DFT results

I4/mmm Pt2Si(112) with one adsorbed N atom per cell, 137 Å² surface cell by r²SCAN + Boltzmann transport (remark: this method missed its lab check on pure metals) -> fraction of drift momentum lost in surface scattering, 1 - p (0 if specular) 0.853, resistivity increase due to surface scattering times film thickness, per surface, for thick films, averaged over the direction of current flow 25.59 μΩ cm nm, (ρ − ρ<sub>bulk</sub>)·d per surface of a thick film, current parallel to [11-1] 20.42 μΩ cm nm, (ρ − ρ<sub>bulk</sub>)·d per surface of a thick film, current parallel to [1-10] 30.77 μΩ cm nm, diffuse scattering cross section per defect 8.8 Å², defect contribution to resistivity times film thickness, relative to the clean surface and normalized to 1 defect/nm² 2.65 μΩ cm nm
L10 TiAl(111) under a thin melt-quenched Al2O3 layer, layer of 49 atoms per nm², mean of 2 samples, 111 Å² surface cell by LAK + Boltzmann transport (remark: the same calculation in r2SCAN missed its lab check on pure metals; a learned potential made the layer) -> fraction of drift momentum lost in surface scattering, 1 - p (0 if specular) 0.899, resistivity increase due to surface scattering times film thickness, per surface, for thick films, averaged over the direction of current flow 16.39 μΩ cm nm, (ρ − ρ<sub>bulk</sub>)·d per surface of a thick film, current parallel to [1-10] 11.91 μΩ cm nm, (ρ − ρ<sub>bulk</sub>)·d per surface of a thick film, current parallel to [11-2] 20.85 μΩ cm nm
Ta adatom on fcc Ir(111), one per surface cell, 102 Å² surface cell by PBEsol + spin-orbit coupling + Boltzmann transport (remark: the same calculation in r2SCAN missed its lab check) -> fraction of drift momentum lost in surface scattering, 1 - p (0 if specular) 0.713, Δρ·d per surface, thick-film limit 4.45 μΩ cm nm, diffuse scattering cross section per defect 22.4 Å², defect contribution to resistivity times film thickness, relative to the clean surface and normalized to 1 defect/nm² 1.39 μΩ cm nm
clean, flat fcc Rh(111) surface, 100 Å² surface cell by r²SCAN + Boltzmann transport (remark: this method missed its lab check) -> fraction of drift momentum lost in surface scattering, 1 - p (0 if specular) 0.634, Δρ·d per surface, thick-film limit 3.29 μΩ cm nm, complement of the specularity parameter, 1 - p, before structural relaxation (0 for specular scattering) 0.634, excess resistivity × film thickness per surface, thick-film limit, assuming completely diffuse surface scattering 5.19 μΩ cm nm
Cl adatom on MnP-type PtSi(010), one per surface cell, 134 Å² surface cell by PBEsol + spin-orbit coupling + Boltzmann transport (remark: the same calculation in r2SCAN missed its lab check on pure metals) -> fraction of drift momentum lost in surface scattering, 1 - p (0 if specular) 0.574, resistivity increase due to surface scattering times film thickness, per surface, for thick films, averaged over the direction of current flow 15.94 μΩ cm nm, (ρ − ρ<sub>bulk</sub>)·d per surface of a thick film, current parallel to [100] 16.67 μΩ cm nm, (ρ − ρ<sub>bulk</sub>)·d per surface of a thick film, current parallel to [001] 15.09 μΩ cm nm, diffuse scattering cross section per defect 34.7 Å², defect contribution to resistivity times film thickness, relative to the clean surface and normalized to 1 defect/nm² 9.62 μΩ cm nm
Ti adatom on CsCl-type IrAl(110), one per surface cell, 101 Å² surface cell by PBEsol + spin-orbit coupling + Boltzmann transport (remark: the same calculation in r2SCAN missed its lab check on pure metals; a wider cell would probably scatter more) -> fraction of drift momentum lost in surface scattering, 1 - p (0 if specular) 0.339, resistivity increase due to surface scattering times film thickness, per surface, for thick films, averaged over the direction of current flow 14.72 μΩ cm nm, (ρ − ρ<sub>bulk</sub>)·d per surface of a thick film, current parallel to [001] 11.52 μΩ cm nm, (ρ − ρ<sub>bulk</sub>)·d per surface of a thick film, current parallel to [1-10] 17.82 μΩ cm nm, diffuse scattering cross section per defect 14.9 Å², defect contribution to resistivity times film thickness, relative to the clean surface and normalized to 1 defect/nm² 6.45 μΩ cm nm
hcp Ru(0001) roughened by a two-layer-high mound of about one monolayer of its own atoms, 101 Å² surface cell by PBEsol + Boltzmann transport (remark: the same calculation in r2SCAN missed its lab check) -> fraction of drift momentum lost in surface scattering, 1 - p (0 if specular) 0.847, Δρ·d per surface, thick-film limit 6.09 μΩ cm nm
pristine, atomically flat bcc Mo(321), primitive surface cell by r²SCAN + Boltzmann transport (remark: this method missed its lab check) -> fraction of drift momentum lost in surface scattering, 1 - p (0 if specular) 0.602, resistivity increase due to surface scattering times film thickness, per surface, for thick films, averaged over the direction of current flow 6.80 μΩ cm nm, (ρ − ρ<sub>bulk</sub>)·d per surface of a thick film, current parallel to [1-1-1] 4.38 μΩ cm nm, (ρ − ρ<sub>bulk</sub>)·d per surface of a thick film, current parallel to [1-45] 9.24 μΩ cm nm, complement of the specularity parameter, 1 - p, before structural relaxation (0 for specular scattering) 0.596, excess resistivity × film thickness per surface, thick-film limit, assuming completely diffuse surface scattering 11.29 μΩ cm nm